Simulation summary

We ran r²SCAN+rVV10, harmonic on Rh<sub>2</sub>ScTmTe<sub>2</sub> (P2<sub>1</sub>/m) and found that its lowest r2SCAN phonon frequency at zone-boundary points q = G/2 (negative if imaginary) is 34 cm^-1, its max. phonon frequency at q = 0 (r2SCAN, without NAC) is 221 cm^-1, its lowest Γ-point optical phonon frequency (r2SCAN, negative if imaginary) is 43 cm^-1, its average phonon frequency ⟨ω⟩ calculated with r2SCAN is 130 cm^-1, its vibrational zero-point energy at the r²SCAN level is 24.1 meV/atom and its upper edge divided by lower edge of the lowest-frequency gap in the r2SCAN phonon spectrum (set to 1 without a gap) is 1.
We ran r²SCAN+rVV10, harmonic on CuZr<sub>2</sub>Hf<sub>3</sub>ScTe<sub>2</sub> (Pnma) and found that its lowest r2SCAN phonon frequency at zone-boundary points q = G/2 (negative if imaginary) is 29 cm^-1, its max. phonon frequency at q = 0 (r2SCAN, without NAC) is 241 cm^-1, its lowest Γ-point optical phonon frequency (r2SCAN, negative if imaginary) is 47 cm^-1, its average phonon frequency ⟨ω⟩ calculated with r2SCAN is 137 cm^-1, its vibrational zero-point energy at the r²SCAN level is 25.4 meV/atom and its upper edge divided by lower edge of the lowest-frequency gap in the r2SCAN phonon spectrum (set to 1 without a gap) is 1.09.
When Al<sub>2</sub>GaSb<sub>3</sub> (Cc) is calculated with r²SCAN+rVV10, harmonic, the lowest r2SCAN phonon frequency at zone-boundary points q = G/2 (negative if imaginary) is 42 cm^-1, the max. phonon frequency at q = 0 (r2SCAN, without NAC) is 324 cm^-1, the lowest Γ-point optical phonon frequency (r2SCAN, negative if imaginary) is 48 cm^-1, the average phonon frequency ⟨ω⟩ calculated with r2SCAN is 182 cm^-1, the vibrational zero-point energy at the r²SCAN level is 33.9 meV/atom and the upper edge divided by lower edge of the lowest-frequency gap in the r2SCAN phonon spectrum (set to 1 without a gap) is 1.27.
When TbSb<sub>2</sub> (terbium diantimonide) (Cmce) is calculated with r²SCAN+rVV10, harmonic, the lowest r2SCAN phonon frequency at zone-boundary points q = G/2 (negative if imaginary) is 16 cm^-1, the max. phonon frequency at q = 0 (r2SCAN, without NAC) is 181 cm^-1, the lowest Γ-point optical phonon frequency (r2SCAN, negative if imaginary) is 28 cm^-1, the average phonon frequency ⟨ω⟩ calculated with r2SCAN is 106 cm^-1, the vibrational zero-point energy at the r²SCAN level is 19.7 meV/atom and the upper edge divided by lower edge of the lowest-frequency gap in the r2SCAN phonon spectrum (set to 1 without a gap) is 1.11.